We ran r2SCAN+D4 on Sb2Si3O9 [P63/m] and found that its magnetization M is 0.00 μ_B/atom.
When CeCuSb2 [P4/nmm] is calculated with r2SCAN (remark: the magnetic order is undecided), the magnetization M is 0.00 μ_B/atom.
When HfCu2 intermetallic [I4/mmm] is calculated with r2SCAN, the magnetization M is 0.00 μ_B/atom.
We ran r2SCAN on zirconium ruthenium antimonide (Zr6RuSb2) [P-62m] and found that its magnetization M is 0.00 μ_B/atom.
We ran r2SCAN+rVV10 on CuBe [Pm-3m] and found that its magnetization M is 0.00 μ_B/atom.
When Tb4PtGa12 [Im-3m] is calculated with r2SCAN (remark: 4f moments left out), the magnetization M is 0.00 μ_B/atom.
When Ni2SiP [Pbca] is calculated with r2SCAN, the magnetization M is 0.00 μ_B/atom.
When NiNb3S6 [P6322] is calculated with r2SCAN, the magnetization M is 0.00 μ_B/atom.
We ran r2SCAN+rVV10 on lithium chromium oxide (Li4CrO5) [P-1] and found that its magnetization M is 0.00 μ_B/atom.
When zirconium nitride (Zr8N5) [P-4m2] is calculated with r2SCAN, the magnetization M is 0.00 μ_B/atom.
When PdGa5 intermetallic [I4/mcm] is calculated with r2SCAN, the magnetization M is 0.00 μ_B/atom.
We ran r2SCAN+rVV10 on cadmium bismuth arsenide (CdBiAs) [C2/m] and found that its magnetization M is 0.00 μ_B/atom.
We ran r2SCAN on holmium rhodium oxide (Ho5Rh2O12) [C2/m] (remark: 4f moments left out; the magnetic order is undecided) and found that its magnetization M is 0.16 μ_B/atom.
We ran HSE06+D3 on tetradymite Bi14Te13S8 [R-3] and found that its magnetization M is 0.00 μ_B/atom.
When MgIrSb [F-43m] is calculated with r2SCAN, the magnetization M is 0.00 μ_B/atom.
We ran r2SCAN+rVV10 on ordered Cd0.25Zn0.75Se [I-42m] and found that its magnetization M is 0.00 μ_B/atom.